{"compound": "C2 Ge1 Si2 Sn1", "space_group": "I-4m2", "system": "(1,1) superlattice", "method": "r2SCAN", "density of states within about 0.4 eV of the Fermi energy [states/eV per atom]": 0.260}
{"compound": "Cu1 Ni5 Sb2", "space_group": "R-3m", "method": "r2SCAN+rVV10", "density of states within about 0.4 eV of the Fermi energy [states/eV per atom]": 0.563}
{"compound": "Mg1 Ni2 Si2 Sr1", "space_group": "P-3m1", "method": "PBEsol", "density of states within about 0.4 eV of the Fermi energy [states/eV per atom]": 0.469}
{"compound": "Co4 Sn1 U1", "space_group": "F-43m", "method": "OFR2", "density of states within about 0.4 eV of the Fermi energy [states/eV per atom]": 1.302}
{"compound": "V3Mo3Sn2", "space_group": "R32", "system": "1 + 1 superlattice", "method": "r2SCAN", "density of states within about 0.4 eV of the Fermi energy [states/eV per atom]": 0.534}
{"compound": "Ge2 W1 Zr2", "space_group": "P4/mbm", "method": "MGGAC", "density of states within about 0.4 eV of the Fermi energy [states/eV per atom]": 0.320}
{"compound": "Ge3 Si1 Ta2", "space_group": "Amm2", "method": "PBEsol", "density of states within about 0.4 eV of the Fermi energy [states/eV per atom]": 0.279}
{"compound": "Cu1 Ir1 Ti4", "space_group": "P4/mmm", "method": "r2SCAN", "density of states within about 0.4 eV of the Fermi energy [states/eV per atom]": 0.621}
{"compound": "Fe1 Hf4 Ir2 Mn1", "space_group": "P4/mmm", "system": "(1,1) superlattice", "method": "LDA", "density of states within about 0.4 eV of the Fermi energy [states/eV per atom]": 0.587, "spin polarisation of the electronic states near the Fermi level [%]": 12.84, "highest spin magnetic moment among all atomic sites [μB]": 0.827, "magnetocrystalline anisotropy energy (MAE, easy axis positive) [meV atom⁻¹]": 0.006, "uniaxial magnetocrystalline anisotropy constant K_u (positive for easy axis) [MJ/m³]": 0.063, "m_L (most magnetic element) [μB]": 0.026}
{"compound": "Al1 Co2 Cu2 Ga1 Ru2", "space_group": "P4mm", "system": "(1,1) superlattice", "method": "PBEsol", "density of states within about 0.4 eV of the Fermi energy [states/eV per atom]": 1.089, "spin polarisation of the electronic states near the Fermi level [%]": -34.47, "highest spin magnetic moment among all atomic sites [μB]": 1.086}
{"compound": "Ca3 O1 Sn2 Sr3", "space_group": "P-3m1", "system": "(2,2) superlattice", "method": "SOGGA", "remark": "doubtful: the average over energy may be far from the value at the Fermi level itself, and can even change the other way", "density of states within about 0.4 eV of the Fermi energy [states/eV per atom]": 0.338}
{"compound": "HfCrCu6", "space_group": "P4/mmm", "system": "1 + 1 superlattice", "method": "LDA", "density of states within about 0.4 eV of the Fermi energy [states/eV per atom]": 0.741, "spin polarisation of the electronic states near the Fermi level [%]": -4.74, "highest spin magnetic moment among all atomic sites [μB]": 3.124}
{"compound": "Cu1 Ni1", "space_group": "P-6m2", "system": "(1,1) superlattice", "method": "LDA", "density of states within about 0.4 eV of the Fermi energy [states/eV per atom]": 1.104}
{"compound": "CaAg2Ge2", "space_group": "I4/mmm", "method": "PBEsol", "density of states within about 0.4 eV of the Fermi energy [states/eV per atom]": 0.308}
{"compound": "Ga1 Ni2 Si1 Sr1", "space_group": "P4/nmm", "method": "AM05", "density of states within about 0.4 eV of the Fermi energy [states/eV per atom]": 0.684}
{"compound": "Pd1 Pt1 Se4", "space_group": "P21/c", "system": "(1,1) superlattice", "method": "WC", "density of states within about 0.4 eV of the Fermi energy [states/eV per atom]": 0.580}
{"compound": "CdTiGa2", "space_group": "P4/mmm", "method": "HSE06", "density of states within about 0.4 eV of the Fermi energy [states/eV per atom]": 0.280, "arithmetic mean of the Voigt and Reuss shear moduli [GPa]": 53.40, "Hill Young's modulus E_H [GPa]": 136.3, "C11 [GPa]": 177.4, "C12 [GPa]": 64.29, "C13 [GPa]": 60.29}
{"compound": "Ag1 Ca1 Mg1 Sr1", "space_group": "Pm", "system": "(1,1) superlattice", "method": "v2-sregTM", "density of states within about 0.4 eV of the Fermi energy [states/eV per atom]": 0.776}
{"compound": "full-Heusler MnCo2Sn", "method": "r2SCAN", "density of states within about 0.4 eV of the Fermi energy [states/eV per atom]": 0.550, "spin polarisation of the electronic states near the Fermi level [%]": -1.01, "highest spin magnetic moment among all atomic sites [μB]": 3.465, "experiment": "ordered moment 4 μB (L2_1, for Mn)"}
{"compound": "Mn1 Ti1 W1", "space_group": "I4mm", "method": "PBEsol", "density of states within about 0.4 eV of the Fermi energy [states/eV per atom]": 0.489}
{"compound": "Ga1 La6 Mg4 Sn1", "space_group": "Cmmm", "system": "(2,2) superlattice", "method": "SOGGA", "density of states within about 0.4 eV of the Fermi energy [states/eV per atom]": 0.879}
{"compound": "S1 Se1 Ta1", "space_group": "R3m", "system": "(4,4) superlattice", "method": "rev-vdW-DF2", "density of states within about 0.4 eV of the Fermi energy [states/eV per atom]": 0.654}
{"compound": "Au2 Ta3 W3", "space_group": "R32", "system": "(1,1) superlattice", "method": "LDA", "density of states within about 0.4 eV of the Fermi energy [states/eV per atom]": 1.045}
{"compound": "Al6 Fe1 La2 Ru1", "space_group": "P4/mmm", "system": "(2,2) superlattice", "method": "HSE06", "density of states within about 0.4 eV of the Fermi energy [states/eV per atom]": 0.239}
{"compound": "C1 Hf1 Ti1", "space_group": "R3m", "system": "(1,1) superlattice", "method": "PBEsol", "density of states within about 0.4 eV of the Fermi energy [states/eV per atom]": 0.461}
{"compound": "Hg1 P2", "space_group": "P63/mmc", "method": "PBEsol", "density of states within about 0.4 eV of the Fermi energy [states/eV per atom]": 0.112}
{"compound": "Ag1 Cd1 Y2", "space_group": "Fm-3m", "method": "r2SCAN", "density of states within about 0.4 eV of the Fermi energy [states/eV per atom]": 0.779}
{"compound": "Ag2 Hg1 Pd4 Zn1", "space_group": "P4/mmm", "system": "(1,1) superlattice", "method": "SOGGA11", "density of states within about 0.4 eV of the Fermi energy [states/eV per atom]": 0.297}
{"compound": "W4RuRhAg2", "space_group": "P4/mmm", "system": "1 + 1 superlattice", "method": "SCAN", "density of states within about 0.4 eV of the Fermi energy [states/eV per atom]": 0.700}
{"compound": "Mg5Cd5Y2", "space_group": "Pmmm", "system": "1 + 1 superlattice", "method": "r2SCAN+rVV10", "density of states within about 0.4 eV of the Fermi energy [states/eV per atom]": 0.477}
{"compound": "Sb1 Sn1 V2", "space_group": "Pmmm", "system": "(1,1) superlattice", "method": "LAK", "density of states within about 0.4 eV of the Fermi energy [states/eV per atom]": 0.603}
{"compound": "Hg1 Se1 Sn1", "space_group": "Cmme", "method": "SCAN", "density of states within about 0.4 eV of the Fermi energy [states/eV per atom]": 0.135}